r2SCAN+rVV10 predicts that Cu_5/WC(0001)-W (clean surface, W-terminated) (minimum-energy surface-parallel geometry) has a min. d(Cu–Cu), intracluster of 2.48 Å, a closest contact with a surface W atom of 2.41 Å, an overall charge state of the cluster from Bader charge analysis of -1.18 e, a ms of the cluster (Hirshfeld, net) of 0.0 Bohr magnetons and a cluster/support interaction energy with the isolated cluster kept at its adsorbed geometry (positive for attraction) of 11.71 eV. r2SCAN+rVV10 predicts that Cu_2 on Cl-terminated Si(100)-(2×1), one Cl per dimer atom (minimum-energy surface-parallel geometry) (remark: an atom lies within the surface) has a min. d(Cu–Cu), intracluster of 2.28 Å, a closest contact with a surface Cl atom of 2.29 Å, an overall charge state of the cluster from Bader charge analysis of 0.14 e, a ms of the cluster (Hirshfeld, net) of 0.0 Bohr magnetons and a cluster/support interaction energy with the isolated cluster kept at its adsorbed geometry (positive for attraction) of 2.89 eV.